Calculations on the gas-phase ion-pair formation e⁻ + Mo(NtBu)2(NMe2)2 → Mo(NtBu)(NMe2)2⁻ + NtBu⁺ (rearranged) + e⁻ with r²SCAN-D4//ωB97X-D3(BJ) (remark: not checked against measurements; the double hybrid and the other functionals disagree) yield a thermochemical threshold energy at 0 K of 10.25 eV.

Calculations on the aqueous conversion of [Fe(H2NSO3)(H2O)5]²⁺ (octahedral, sextet, ligand bound by 1 sulfuryl O) to [Fe(H2NSO3)(H2O)5]²⁺ (octahedral, sextet, ligand bound by 1 amide N) (ligand, in any protonation state: sulfamate) with ωB97M-V/SMD//B3LYP-D4 with no outer waters (remark: not checked against measurements) yield a standard Gibbs energy change at 25 °C of 21.7 kJ/mol.

With binary-encounter-Bethe (BEB) theory on Hartree-Fock orbitals with an ωB97M-V threshold, we obtain for gaseous TaMeCl2 (name: dichloro(methyl)tantalum) (remark: not checked against measurements; Hartree-Fock's electronic state may differ from DFT's; a ground state's spin is unsure) a total electron-impact ionization cross section at 50 eV of 13.3 Å², a total electron-impact ionization cross section at 70 eV of 13.9 Å², a total electron-impact ionization cross section at 100 eV of 13.3 Å², a total electron-impact ionization cross section at 200 eV of 10.4 Å², a total electron-impact ionization cross section at 500 eV of 5.98 Å² and a total electron-impact ionization cross section at 1000 eV of 3.60 Å².

With r²SCAN+rVV10//rev-vdW-DF2, we obtain for C2H6* → C2H5* + H* on the Al-terminated Al3Ta(110) surface (remark: the same calculation in rev-vdW-DF2 missed its lab check) an activation barrier from the adsorbed reactant of 1.68 eV and an energy of the transition state relative to the gas-phase reactant of 1.47 eV.

Calculations on a Si atom (bonded to 4 O, and to O of the surface) of intact adsorbed Si(OEt)4 on amorphous HfO2 with 6.7 OH per nm² (coverage 0.84 per nm²) with r²SCAN ΔSCF on r²SCAN+rVV10 geometries (remark: not checked against measurements; one small patch, and a learned potential made the glass; a bond of the surface opens) yield a core-level Si 2p3/2 binding-energy shift (relative to Si bonded to 4 O in gaseous Si(OEt)4) of 0.10 eV, an initial-state part of the Si 2p3/2 shift (relative to Si bonded to 4 O in gaseous Si(OEt)4) of 1.30 eV and a final-state (screening) part of the Si 2p3/2 shift (relative to Si bonded to 4 O in gaseous Si(OEt)4) of -1.20 eV.

Calculations on a surface Ta atom (bonded to 5 N, and to F of the adsorbate; 0.5 Å below the adsorbate-free surface's top heavy atom; one of 3 alike) beside reacted ClF3 (split into Cl (on Ta) and 3 × F (on Ta)) on structurally distorted (100)-oriented cubic TaN with a bare surface (coverage 0.65 per nm²) with r²SCAN on r²SCAN+rVV10 geometries (remark: the thin slab distorts; the surface is metastable, as it has a lower form; other products may be lower) yield a Bader charge of Ta (ground state) of 2.19 e, a Bader charge of Ta (with the core hole, counting its charge) of 1.71 e and a range of the initial-state Ta 4f7/2 shifts over the like atoms (highest less lowest) of 0.12 eV.

With transition-state theory on ωB97M-V//r²SCAN+rVV10, we obtain for the reaction PH3 → PH2* + H* (opening one of the surface's Si-O bonds) on amorphous SiO2 dried to 1.4 free OH per nm², with strained Si atoms exposed (1.45 nm² cell, gas at 10 Pa) (remark: r2SCAN+rVV10 missed its lab check on sticking probabilities; one patch of a glass that a learned potential made; the slab has a lower form; with estimated vibrations) a log10 of the rate constant of the reaction from the adsorbed state in s⁻¹ (250 °C) of 1.4.

Calculations on the reaction Si-OH + HF → Si-F + H2O of one molecule with one Si-OH bond in amorphous SiO2 containing one OH for every six silicon atoms (simulated as Si36O75H6) (at one 1.62 Å bond picked for a low transition state, with the attacked Si bonded to 4 O, and the leaving O to 1 H and 1 Si at an angle of 118° to the bond) with r²SCAN on r²SCAN+rVV10 geometries (remark: the same calculation in r2SCAN+rVV10 missed its lab check on reaction energies; the glass is a bond-switching model) yield a reaction energy (from the free gas and the empty glass, with the by-product removed to the gas, negative if favourable) of -0.34 eV.

With ωB97X-D3(BJ), we obtain for gaseous LaCp2⁺ (singlet, cation of: bis(cyclopentadienyl)lanthanum) a zero-point energy of 4.602 eV.

Calculations on a B-for-Si substitution (BSi) in NbSi2 (niobium disilicide) (space group P6222) with r²SCAN + defect scattering theory (remark: not checked against measurements) yield a residual resistivity in the dilute limit (averaged over directions) of 5.10 μΩ cm per at.%, a residual resistivity in the dilute limit (along a) of 6.22 μΩ cm per at.% and a residual resistivity in the dilute limit (along c) of 2.85 μΩ cm per at.%.

With r²SCAN+rVV10, we obtain for a vacuum-separated Hf0.5Zr0.5O2 (101) slab containing 8 cation planes and constructed from the non-centrosymmetric orthorhombic structure (space group Pca2_1) (polar axis c, Hf and Zr in alternate planes, with 1 × (F⁻ added on the positive face and O replaced by F on the negative face) per 37 Å² cell) (remark: the same calculation in HSE06 missed its lab check; the k-mesh can miss a band edge) an ionisation energy (from the bulk band edge, polarization's positive face) of 7.03 eV and an ionisation energy (from the bulk band edge, polarization's negative face) of 7.54 eV.

Calculations on the reaction Ti-O + H2O → Ti-OH + H-O of one molecule with one Ti-O bond in amorphous TiSi2O6 network (at one 1.8 Å bond picked as typical, with the attacked Ti bonded to 5 O, and the leaving O to 1 Si and 1 Ti at an angle of 123° to the bond) with r²SCAN+rVV10 (remark: barely checked against measurements; a learned potential made the glass; other bonds change too; probably about 0.2 eV too low, to judge by coupled cluster on molecules; the search is unsure in glasses with a metal; includes the molecule's move from another atom, where it may react more easily; the attacked bond doesn't fully break; a higher saddle may lie on the way) yield an activation barrier (from the molecule's lowest state beside the bond) of 1.18 eV.

With rev-vdW-DF2//r²SCAN+rVV10, we obtain for the reaction SiH2(g) + H* → SiH3* (insertion in a surface bond) at a surface Si atom on biaxially strained H-covered Si(001)-(2×1), ε = −1.5% (2.29 nm² cell) (remark: not checked against measurements; a structure isn't fully relaxed) a reaction energy (from the separated reactants to the product) of -2.75 eV.

With ωB97M-V/SMD//B3LYP-D4, we obtain for the aqueous oxidation of the Si-Si bond of Si(SiH3)(CH3)(OH)-SiH3 (a cluster model of silicon with carbon) by H2O2 (3 further explicit waters, etchant at 1 mol/L, multistep oxidation) (remark: this method missed its lab check; the change with temperature is unreliable) a Gibbs energy barrier at 80 °C (largest rise from the reactants or any minimum reached first) of 130.6 kJ/mol and a log10 of the Eyring rate per bond in s⁻¹ (80 °C, 1 mol/L of etchant) of -6.5.

With RPBE//r²SCAN+rVV10, we obtain for the etch step (*N)2(*NH)Si(NH2) + H2O(g) → (*N)2(*NH)Si(OH) + NH3(g) (H2O replacing NH2) on amorphous Si3N4 slab bearing 4.3 NH2 and 4.3 NH per square nanometer of surface (at the Si that starts bonded to N at 1.71, N at 1.71, N at 1.81 and N at 1.85 Å, whose 1.71 Å bond breaks, 1.16 nm² cell) (remark: r2SCAN+rVV10 missed its lab check on barriers; its edge-sharing tetrahedra may be unusually reactive; one patch of a glass that a learned potential made; one site of one small amorphous model; other bonds change too; the surface is metastable, as it has a lower form) an activation barrier (from the adsorbed state) of 1.49 eV, a transition-state energy (relative to the separated reactants) of 1.35 eV and a reverse barrier (from an intermediate) of 2.48 eV.

Calculations on the aqueous cleavage of the Si-Si bond of Si(BH3⁻)(SiH3)(OH)-SiH3 (a cluster model of silicon with boron) by HF (3 further explicit waters, etchant at 1 mol/L, direct path with no adduct) with DLPNO-CCSD(T)/CBS//B3LYP-D4 plus ωB97M-V/SMD solvation (remark: this method missed its lab check; the change with temperature is unreliable) yield a log10 of the Eyring rate per bond in s⁻¹ (80 °C, 1 mol/L of etchant) of -5.2.

Calculations on a shorted capacitor of polar (Pca21) Hf0.5Zr0.5O2 (001) between N-ended MoN(0001) electrodes (8 cation planes thick, ordered alloy, NiAs-type MoN strained to fit the film, abrupt single-domain model, polarization counted from cubic fluorite) with PBEsol in Quantum ESPRESSO on r²SCAN+rVV10 geometries (remark: not checked against measurements; the electrode is strained by up to 8.1%; an electrode reconstructed) yield an out-of-plane electric field in the film (negative if it opposes the polarization) of 1.9 MV/cm.

Calculations on the reaction SiH2Cl2(g) → SiHCl2* + H* (dissociative adsorption) at the two atoms of one dimer (bare Si and bare Si) on clean Si(001)-2x1, one Sn in the nearest non-bonded like site of the top layer (2.36 nm² cell) with HSE06-D3(BJ)//r²SCAN+rVV10 (remark: r2SCAN+rVV10 missed its lab check on barriers) yield an activation barrier (from the adsorbed state) of 0.31 eV, a transition-state energy (relative to the separated reactants) of -0.37 eV, a reverse barrier of 2.11 eV and an overall barrier (largest rise from any state to a later one) of 0.31 eV.

Calculations on a neutral Sn atom interacting with a neutral Bi atom in vacuum (lowest electronic state found, the interaction energy over the bare nuclei's repulsion) with scalar-relativistic r²SCAN (remark: not checked against measurements; lacks spin-orbit coupling, which matters here) yield a screening function (2 Å apart) of 0.000103, a screening function (2.2 Å apart) of -1.19e-05 and a screening function (2.4 Å apart) of -6.52e-05.

Calculations on a Pt atom (bonded to 5 C, and to O of the surface) of intact adsorbed Pt(MeCp)Me3 on Ru(0001)-(2×2) with 0.25 ML of O in hcp sites (coverage 0.99 per nm²) with RPBE ΔSCF on r²SCAN+rVV10 geometries (remark: not checked against measurements; partly dissociated, with a bond stretched by over 18%; less sure for a transition metal in a compound) yield a core-level Pt 4f7/2 binding-energy shift (relative to Pt bonded to 8 C in gaseous Pt(MeCp)Me3, after adding the adsorbate-free surface's work function) of -0.82 eV.

With PBE0-D3(BJ)//ωB97X-D3(BJ), we obtain for gaseous SiClBr (name: bromochlorosilylene) (remark: not checked against measurements) a vertical electron affinity of 1.16 eV, an adiabatic electron affinity of 1.43 eV and an anion vertical detachment energy of 1.64 eV.

Calculations on a surface O atom (bonded to H, and to Si of the adsorbate; 2.0 Å above the adsorbate-free surface's top heavy atom) beside reacted SiH2Cl2 (split into ClHSi (on Ir and O), OH (with O from the slab, with no bond to the surface) and Cl (on Ir)) on Ir(111), with a quarter layer of O in fcc hollows (2×2) (coverage 0.98 per nm²) with r²SCAN ΔSCF on r²SCAN+rVV10 geometries (remark: its lab check passed, but had no case like this; other products may be lower) yield a core-level O 1s binding energy (from the Fermi level, calibrated to one measured line) of 531.23 eV.

With r²SCAN+rVV10, we obtain for polar o-ZrO2 with 6.25% of the cations replaced by Y and 1.56% of the O sites left vacant as compensation (clamped to the polar phase's (111) plane at 0% biaxial strain, in its own lowest orientation, one quasi-random Zr30Y2O63 cell) an effective coordination number of Y of 6.4, a mean bond length of Y of 2.261 Å, an effective coordination number of Zr of 6.6, a mean bond length of Zr of 2.144 Å, an effective coordination number of O of 3.4 and a mean bond length of O of 2.148 Å.

Calculations on Mg in an interstitial position (Mg(i)) in GaP (gallium(III) phosphide) (in the lowest form on its migration path) with PBEsol (remark: not checked against measurements) yield an isotropic principal value of the elastic dipole (positive if it expands the crystal) (charge +2, Fermi level at the valence band top) of 10.7 eV.

Calculations on Cl-substituted, OH-terminated amorphous InGaZnO4 (rearranged, 0.9 OH nm⁻² replaced) (1.16 nm² cell) with HSE06//r²SCAN+rVV10 (remark: one patch of a glass that a learned potential made) yield a highest occupied level of the slab's upper half (relative to vacuum) of -7.93 eV and a lowest unoccupied level of the slab's upper half (relative to vacuum) of -4.43 eV.

With r²SCAN+rVV10, we obtain for wurtzite-type GaN with yttrium substituted on 33.3% of the cation sites (stress-free, one quasi-random Ga32Y16N48 cell) (remark: not checked against measurements) a longitudinal sound speed along c at open circuit of 6.54 km/s.

Calculations on the reaction RuCpEt(CO)2 → Ru(C5H5)(CO)2* + Et* (RuCpEt(CO)2 = dicarbonyl(cyclopentadienyl)(ethyl)ruthenium) on native copper oxide modeled as Cu2O(100) with 5.6 bridging OH nm⁻² (1.43 nm² cell, gas at 10 Pa) with transition-state theory on optB88-vdW//r²SCAN+rVV10 (remark: r2SCAN+rVV10 missed its lab check on sticking probabilities; the saddle covers only part of the step; with estimated vibrations) yield a log10 of the rate constant of the reaction from the adsorbed state in s⁻¹ (250 °C) of 0.3.

With r2SCAN, we obtain for an O atom (bonded to 2 Ga and 2 Zn; 2.72 Å from the defect) at an O vacancy holding one H (charge +1; as H on metal; the missing O was bonded to 3 Ga; nearest metals Ga at 1.7 Å, Ga at 2.0 Å, Ga at 2.7 Å, Zn at 3.2 Å and Zn at 3.2 Å) in amorphous Ga-Zn oxide (Ga:Zn = 1:1) (remark: such values missed their lab check; a learned potential made the glass) a quadrupole coupling C_Q of ¹⁷O of 2.05 MHz and a field-gradient asymmetry η of 0.55.

Calculations on a random distribution of Rh on the Si sublattice of RhSi (rhodium silicide) (space group Pnma) (6.0 per 100 lattice sites, or 12% of the Si sites) with PBEsol (remark: many defects may have changed form on relaxing; a cell changed shape, which a film might not allow) yield a root-mean-square displacement of the atoms from their lattice sites of 0.24 Å and a largest principal strain against the perfect crystal at equal volume (in any cell, uncertain by up to 2 points) of 5.6 %.

With r2SCAN, we obtain for Co(i) diffusion in Ti (titanium) (space group P63/mmc) a magnetic moment of Co (at the transition state) of 0.0 μB, a relaxation volume (at the transition state) of 13.2 Å³ and a shortest Co-Ti distance (at the transition state) of 2.23 Å.

Calculations on the gas-phase dissociative ionization e⁻ + Cr(CO)5 → Cr(CO)4 + CO⁺ + 2 e⁻ with PBE0-D3(BJ)//ωB97X-D3(BJ) yield a thermochemical threshold energy at 0 K of 15.76 eV.

With r²SCAN+rVV10, we obtain for the tetragonal (P42/nmc) phase of HfO2 doped with Ca on 3.12% of cation sites, with 1.56% of the O sites vacant for charge compensation (clamped to the polar phase's (001) plane at -3% biaxial strain, in its own lowest orientation, one quasi-random Hf31CaO63 cell) a volume per cation site of 32.28 Å³ and a mean in-plane stress (positive if tensile) of -10.1 GPa.